{"formula": "SrSi2", "sg": "P63mc", "xc": "hybrid DFT (HSE06)", "electronic density of states near the Fermi level (within about 0.2 eV) [states/eV per atom]": 0.102}
{"formula": "Ti₃NiRh₂", "sg": "P4/mmm, No. 123", "xc": "hybrid DFT (HSE06)", "electronic density of states near the Fermi level (within about 0.2 eV) [states/eV per atom]": 0.717, "Hill shear modulus [GPa]": 48.68, "E_VRH [GPa]": 134.9, "single-crystal elastic constant C11 [GPa]": 239.1, "single-crystal elastic constant C12 [GPa]": 173.5, "single-crystal elastic constant C13 [GPa]": 164.5}
{"formula": "La₂CuZnSi₂", "sg": "P6̄m2, No. 187", "xc": "DFT (r2SCAN)", "electronic density of states near the Fermi level (within about 0.2 eV) [states/eV per atom]": 0.739, "ħω_p (directional average) [eV]": 2.665, "basal-plane Drude plasma energy ħω_p [eV]": 3.207, "directionally averaged resistivity–mean free path product [10⁻¹⁶ Ω m²]": 20.57, "ρλ figure of merit for basal-plane transport [10⁻¹⁶ Ω m²]": 14.54}
{"formula": "YScGa₂", "sg": "Amm2, No. 38", "xc": "DFT (PBEsol)", "electronic density of states near the Fermi level (within about 0.2 eV) [states/eV per atom]": 0.842, "Fermi velocity averaged over the Fermi surface [10⁵ m/s]": 2.877, "Hill shear modulus [GPa]": 44.72, "E_VRH [GPa]": 112.4, "νH": 0.257, "longitudinal sound velocity vl (polycrystalline) [km s⁻¹]": 5.068}
{"formula": "Pd2Ni", "sg": "I4/mmm", "case": "+1% uniaxial strain along [001]", "xc": "OFR2", "electronic density of states near the Fermi level (within about 0.2 eV) [states/eV per atom]": 1.182, "Fermi velocity averaged over the Fermi surface [10⁵ m/s]": 3.322, "spin polarization around the Fermi energy [%]": -69.83, "maximum site-projected spin moment [μB]": 0.922}
{"formula": "Cu₃AlS₄", "sg": "I4̄2m, No. 121", "case": "under uniaxial strain of +2.25% in the [001] direction, other dimensions fixed", "xc": "HISS", "electronic density of states near the Fermi level (within about 0.2 eV) [states/eV per atom]": 0.558}
{"formula": "BaSr2AlO", "sg": "P4/mmm", "xc": "optB86b-vdW", "electronic density of states near the Fermi level (within about 0.2 eV) [states/eV per atom]": 0.831}
{"formula": "Zr₃SSeTe₄", "sg": "P3m1, No. 156", "case": "-1% (0001) biaxial strain", "xc": "rVV10", "electronic density of states near the Fermi level (within about 0.2 eV) [states/eV per atom]": 0.271, "E_strain [meV atom⁻¹]": 1.591, "average in-plane normal stress (+ tensile, − compressive) [GPa]": -0.925}
{"formula": "CrAg₈", "sg": "I4/mmm, No. 139", "xc": "DFT (PBEsol)", "electronic density of states near the Fermi level (within about 0.2 eV) [states/eV per atom]": 0.307, "spin polarization around the Fermi energy [%]": -10.04, "maximum site-projected spin moment [μB]": 3.870}
{"formula": "W₃V", "sg": "Cmmm, No. 65", "xc": "DFT-LDA", "electronic density of states near the Fermi level (within about 0.2 eV) [states/eV per atom]": 0.491, "Fermi velocity averaged over the Fermi surface [10⁵ m/s]": 6.255}
{"formula": "WCrN", "sg": "P4/nmm", "xc": "LDA (VWN)", "electronic density of states near the Fermi level (within about 0.2 eV) [states/eV per atom]": 0.523}
{"formula": "full-Heusler FeCo₂Ge", "case": "ε_[111] = +1.6%, uniaxial", "xc": "hybrid DFT (HSE06)", "electronic density of states near the Fermi level (within about 0.2 eV) [states/eV per atom]": 0.118, "spin polarization around the Fermi energy [%]": 99.56, "maximum site-projected spin moment [μB]": 3.313, "E_strain [meV atom⁻¹]": 2.817, "uniaxial normal stress (compression negative) [GPa]": 4.781}